Calculated properties

1. Na₂AgTlBr₃Cl₃ (P1): DFT (PBEsol) (remark: doubtful) hole conductivity effective mass (directional harmonic mean) 1.199 m_0
2. YAgTe₂ (P3̄m1): DFT-LDA (remark: doubtful: the gap is so narrow that the bands may be inverted) hole conductivity effective mass (directional harmonic mean) 0.180 m_0
3. PtZnGe4N4 (P42/mcm): optB86b-vdW hole conductivity effective mass (directional harmonic mean) 1.656 m_0
4. Cs₂SnCl₃I (I4mm): WC hole conductivity effective mass (directional harmonic mean) 0.236 m_0
5. lanthanum scandate (LaScO₃) (P2₁/m): r2SCAN+rVV10 (remark: doubtful) hole conductivity effective mass (directional harmonic mean) 2.226 m_0
6. aluminum monoxycarbide (Al₂CO) (R3̄m): DFT-LDA hole conductivity effective mass (directional harmonic mean) 0.686 m_0, relative energy vs. the P4̄m2 polymorph -58.53 meV/atom
7. LaAgCdSb₂ (P3m1): TASK hole conductivity effective mass (directional harmonic mean) 0.200 m_0
8. RbScZnBr₃Cl₃ (P1): DFT (PBEsol) (remark: doubtful) hole conductivity effective mass (directional harmonic mean) 2.014 m_0
9. KRbI₂BrCl (P1): HISS (remark: doubtful) hole conductivity effective mass (directional harmonic mean) 2.183 m_0
10. InGaBSb₃ (Cc): r2SCAN meta-GGA hole conductivity effective mass (directional harmonic mean) 0.111 m_0
11. Na₂PdPtP₂S₈ (Fmmm): HSE06 hybrid DFT hole conductivity effective mass (directional harmonic mean) 1.493 m_0, Voigt–Reuss–Hill shear modulus 11.55 GPa, modulus of elasticity (Hill average) 29.30 GPa, maximum zone-centre phonon frequency ω_max of the modelled cell 606.2 cm^-1, E_mix (ref. NaPdPS₄ and NaPtPS₄, both I4/mcm) -0.201 meV/atom, ν_H 0.268
12. CsNa₂InCl₆ (R3): DFT (PBEsol) (remark: doubtful) hole conductivity effective mass (directional harmonic mean) 3.231 m_0
13. CsIrSe₂ (R3̄m): DFT (PBEsol) hole conductivity effective mass (directional harmonic mean) 0.621 m_0, Voigt–Reuss–Hill shear modulus 35.77 GPa, modulus of elasticity (Hill average) 90.36 GPa, elastic stiffness constant C11 143.2 GPa, elastic stiffness constant C12 42.07 GPa
14. MgCdZn₃Te₅ (R3m): DFT (PBEsol) hole conductivity effective mass (directional harmonic mean) 0.257 m_0, Voigt–Reuss–Hill shear modulus 17.89 GPa, modulus of elasticity (Hill average) 47.32 GPa, elastic stiffness constant C11 69.27 GPa, elastic stiffness constant C12 33.14 GPa
15. ZrNiGe half-Heusler: MS2 hole conductivity effective mass (directional harmonic mean) 0.576 m_0
16. Sn3NO4F3 (R3): WC hole conductivity effective mass (directional harmonic mean) 4.393 m_0